First-principles data

DD-RSH-CAM run on defect chalcopyrite zinc gallium sulfide, Ga antisite on the Zn site (Ga_Zn) finished: ε(+/−) − Ev = 3.66 eV, Ec − ε(+/−) = 0.49 eV
r2SCAN meta-GGA run on RhNiAg2O4 (space group P2/m) finished: volume per atom = 12 A^3/atom